First-principles data

At the r2SCAN shifted to the HSE06 gap level, KLu2F7 [Cmmm] shows an absorption threshold for vertical transitions at α = 1 μm⁻¹ of 8.84 eV, a computed absorption onset energy minus bandgap of 0.22 eV, an absorption threshold for vertical transitions at α = 10 μm⁻¹ of 10.56 eV, an α_direct at λ = 589 nm of 0.00 per μm and a theoretical maximum power conversion efficiency of a 0.5 μm thick solar cell from direct absorption of 0.0 %.
According to r2SCAN shifted to the HSE06 gap, HfZrO4 [P4/nbm] has an absorption threshold for vertical transitions at α = 1 μm⁻¹ of 6.20 eV, a computed absorption onset energy minus bandgap of 0.70 eV, an absorption threshold for vertical transitions at α = 10 μm⁻¹ of 6.34 eV, an α_direct at λ = 589 nm of 0.00 per μm and a theoretical maximum power conversion efficiency of a 0.5 μm thick solar cell from direct absorption of 0.0 %.
According to r2SCAN+rVV10 shifted to the HSE06 gap, C18H14Cl2N2O2 [P-1] has an absorption threshold for vertical transitions at α = 1 μm⁻¹ of 4.23 eV, a computed absorption onset energy minus bandgap of 0.03 eV, an absorption threshold for vertical transitions at α = 10 μm⁻¹ of 4.52 eV, an α_direct at λ = 589 nm of 0.00 per μm and a theoretical maximum power conversion efficiency of a 0.5 μm thick solar cell from direct absorption of 0.0 %.
According to r2SCAN+rVV10 shifted to the HSE06 gap, Sc2H2Br3Cl [P3m1] has an absorption threshold for vertical transitions at α = 1 μm⁻¹ of 3.73 eV, a computed absorption onset energy minus bandgap of 0.06 eV, an absorption threshold for vertical transitions at α = 10 μm⁻¹ of 3.97 eV, an α_direct at λ = 589 nm of 0.00 per μm and a theoretical maximum power conversion efficiency of a 0.5 μm thick solar cell from direct absorption of 0.5 %.
According to r2SCAN shifted to the HSE06 gap, AlSbO4 [Cmmm] has an absorption threshold for vertical transitions at α = 1 μm⁻¹ of 4.55 eV, a computed absorption onset energy minus bandgap of 0.73 eV, an absorption threshold for vertical transitions at α = 10 μm⁻¹ of 5.68 eV, an α_direct at λ = 589 nm of 0.00 per μm and a theoretical maximum power conversion efficiency of a 0.5 μm thick solar cell from direct absorption of 0.0 %.
According to r2SCAN shifted to the HSE06 gap, NaPu2F7 [R-3m] has an absorption threshold for vertical transitions at α = 1 μm⁻¹ of 3.89 eV, a computed absorption onset energy minus bandgap of 0.05 eV, an absorption threshold for vertical transitions at α = 10 μm⁻¹ of 6.31 eV, an α_direct at λ = 589 nm of 0.00 per μm and a theoretical maximum power conversion efficiency of a 0.5 μm thick solar cell from direct absorption of 0.1 %.
At the r2SCAN+rVV10 shifted to the HSE06 gap level, CoC6O2N6H8 [C2/m] shows an absorption threshold for vertical transitions at α = 1 μm⁻¹ of 5.73 eV, a computed absorption onset energy minus bandgap of 1.56 eV, an absorption threshold for vertical transitions at α = 10 μm⁻¹ of 5.77 eV, an α_direct at λ = 589 nm of 0.00 per μm and a theoretical maximum power conversion efficiency of a 0.5 μm thick solar cell from direct absorption of 0.0 %.
According to r2SCAN+rVV10 shifted to the HSE06 gap, C14H28MnN6O4S2 [P-1] has an absorption threshold for vertical transitions at α = 1 μm⁻¹ of 5.84 eV, a computed absorption onset energy minus bandgap of 1.03 eV, an absorption threshold for vertical transitions at α = 10 μm⁻¹ of 6.01 eV, an α_direct at λ = 589 nm of 0.00 per μm and a theoretical maximum power conversion efficiency of a 0.5 μm thick solar cell from direct absorption of 0.0 %.
According to r2SCAN shifted to the HSE06 gap, NaHF2 [Pnnm] has an absorption threshold for vertical transitions at α = 1 μm⁻¹ of 9.52 eV, a computed absorption onset energy minus bandgap of 0.02 eV, an absorption threshold for vertical transitions at α = 10 μm⁻¹ of 9.96 eV, an α_direct at λ = 589 nm of 0.00 per μm and a theoretical maximum power conversion efficiency of a 0.5 μm thick solar cell from direct absorption of 0.0 %.
At the r2SCAN+rVV10 shifted to the HSE06 gap level, C10H10Br4Cl2N2O2U [P-1] shows an absorption threshold for vertical transitions at α = 1 μm⁻¹ of 3.91 eV, a computed absorption onset energy minus bandgap of 0.18 eV, an absorption threshold for vertical transitions at α = 10 μm⁻¹ of 4.00 eV, an α_direct at λ = 589 nm of 0.00 per μm and a theoretical maximum power conversion efficiency of a 0.5 μm thick solar cell from direct absorption of 0.1 %.
At the r2SCAN+U shifted to the HSE06 gap level, CrV3O9 [C2/c] shows an absorption threshold for vertical transitions at α = 1 μm⁻¹ of 3.32 eV, a computed absorption onset energy minus bandgap of 0.18 eV, an absorption threshold for vertical transitions at α = 10 μm⁻¹ of 3.56 eV, an α_direct at λ = 589 nm of 0.00 per μm and a theoretical maximum power conversion efficiency of a 0.5 μm thick solar cell from direct absorption of 2.0 %.
At the r2SCAN+rVV10 shifted to the HSE06 gap level, NaBaScCl6 [P-31c] shows an absorption threshold for vertical transitions at α = 1 μm⁻¹ of 5.75 eV, a computed absorption onset energy minus bandgap of 0.03 eV, an absorption threshold for vertical transitions at α = 10 μm⁻¹ of 5.79 eV, an α_direct at λ = 589 nm of 0.00 per μm and a theoretical maximum power conversion efficiency of a 0.5 μm thick solar cell from direct absorption of 0.0 %.
According to r2SCAN shifted to the HSE06 gap, Sr6N3Br2Cl [P-3m1] has an absorption threshold for vertical transitions at α = 1 μm⁻¹ of 2.95 eV, a computed absorption onset energy minus bandgap of 0.02 eV, an absorption threshold for vertical transitions at α = 10 μm⁻¹ of 3.66 eV, an α_direct at λ = 589 nm of 0.00 per μm and a theoretical maximum power conversion efficiency of a 0.5 μm thick solar cell from direct absorption of 5.1 %.
According to r2SCAN shifted to the HSE06 gap, Rb2BaMgF6 [P21/c] has an absorption threshold for vertical transitions at α = 1 μm⁻¹ of 8.68 eV, a computed absorption onset energy minus bandgap of 0.25 eV, an absorption threshold for vertical transitions at α = 10 μm⁻¹ of 9.50 eV, an α_direct at λ = 589 nm of 0.00 per μm and a theoretical maximum power conversion efficiency of a 0.5 μm thick solar cell from direct absorption of 0.0 %.
At the r2SCAN+U shifted to the HSE06 gap level, Ba3SrCo4O12 [Pm] shows an absorption threshold for vertical transitions at α = 1 μm⁻¹ of 3.03 eV, a computed absorption onset energy minus bandgap of 0.21 eV, an absorption threshold for vertical transitions at α = 10 μm⁻¹ of 3.21 eV, an α_direct at λ = 589 nm of 0.00 per μm and a theoretical maximum power conversion efficiency of a 0.5 μm thick solar cell from direct absorption of 4.1 %.
According to r2SCAN shifted to the HSE06 gap, Ag2PS3 [P21/c] has an absorption threshold for vertical transitions at α = 1 μm⁻¹ of 3.12 eV, a computed absorption onset energy minus bandgap of 0.12 eV, an absorption threshold for vertical transitions at α = 10 μm⁻¹ of 3.57 eV, an α_direct at λ = 589 nm of 0.00 per μm and a theoretical maximum power conversion efficiency of a 0.5 μm thick solar cell from direct absorption of 3.2 %.
At the r2SCAN+rVV10 shifted to the HSE06 gap level, RbAg2IrCl6 [R-3] shows an absorption threshold for vertical transitions at α = 1 μm⁻¹ of 3.79 eV, a computed absorption onset energy minus bandgap of 0.09 eV, an absorption threshold for vertical transitions at α = 10 μm⁻¹ of 5.52 eV, an α_direct at λ = 589 nm of 0.00 per μm and a theoretical maximum power conversion efficiency of a 0.5 μm thick solar cell from direct absorption of 0.3 %.
According to r2SCAN+U shifted to the HSE06 gap, Fr2RbNiF6 [I4/mmm] has an absorption threshold for vertical transitions at α = 1 μm⁻¹ of 3.19 eV, a computed absorption onset energy minus bandgap of 0.13 eV, an absorption threshold for vertical transitions at α = 10 μm⁻¹ of 5.29 eV, an α_direct at λ = 589 nm of 0.00 per μm and a theoretical maximum power conversion efficiency of a 0.5 μm thick solar cell from direct absorption of 1.0 %.
According to r2SCAN+U+rVV10 shifted to the HSE06 gap, CsHoMnCl6 [P312] (remark: 4f levels left out) has an absorption threshold for vertical transitions at α = 1 μm⁻¹ of 5.75 eV, a computed absorption onset energy minus bandgap of 0.25 eV, an absorption threshold for vertical transitions at α = 10 μm⁻¹ of 6.70 eV, an α_direct at λ = 589 nm of 0.00 per μm and a theoretical maximum power conversion efficiency of a 0.5 μm thick solar cell from direct absorption of 0.0 %.
At the r2SCAN shifted to the HSE06 gap level, Rb2(H3PO4)(SeO4) [Pc] shows an absorption threshold for vertical transitions at α = 1 μm⁻¹ of 7.09 eV, a computed absorption onset energy minus bandgap of 0.67 eV, an absorption threshold for vertical transitions at α = 10 μm⁻¹ of 7.61 eV, an α_direct at λ = 589 nm of 0.00 per μm and a theoretical maximum power conversion efficiency of a 0.5 μm thick solar cell from direct absorption of 0.0 %.
According to r2SCAN shifted to the HSE06 gap, KTl3(SeO3)2 [C2/m] has an absorption threshold for vertical transitions at α = 1 μm⁻¹ of 3.76 eV, a computed absorption onset energy minus bandgap of 0.10 eV, an absorption threshold for vertical transitions at α = 10 μm⁻¹ of 4.34 eV, an α_direct at λ = 589 nm of 0.00 per μm and a theoretical maximum power conversion efficiency of a 0.5 μm thick solar cell from direct absorption of 0.4 %.
At the r2SCAN shifted to the HSE06 gap level, KLaSiO4 [Pnma] shows an absorption threshold for vertical transitions at α = 1 μm⁻¹ of 6.65 eV, a computed absorption onset energy minus bandgap of 0.18 eV, an absorption threshold for vertical transitions at α = 10 μm⁻¹ of 6.78 eV, an α_direct at λ = 589 nm of 0.00 per μm and a theoretical maximum power conversion efficiency of a 0.5 μm thick solar cell from direct absorption of 0.0 %.
According to r2SCAN shifted to the HSE06 gap, Y2TiSnO7 [Imma] has an absorption threshold for vertical transitions at α = 1 μm⁻¹ of 4.89 eV, a computed absorption onset energy minus bandgap of 0.28 eV, an absorption threshold for vertical transitions at α = 10 μm⁻¹ of 5.10 eV, an α_direct at λ = 589 nm of 0.00 per μm and a theoretical maximum power conversion efficiency of a 0.5 μm thick solar cell from direct absorption of 0.0 %.
According to r2SCAN+rVV10 shifted to the HSE06 gap, C8H18N4O4 [P21/c] has an absorption threshold for vertical transitions at α = 1 μm⁻¹ of 4.69 eV, a computed absorption onset energy minus bandgap of 0.11 eV, an absorption threshold for vertical transitions at α = 10 μm⁻¹ of 5.42 eV, an α_direct at λ = 589 nm of 0.00 per μm and a theoretical maximum power conversion efficiency of a 0.5 μm thick solar cell from direct absorption of 0.0 %.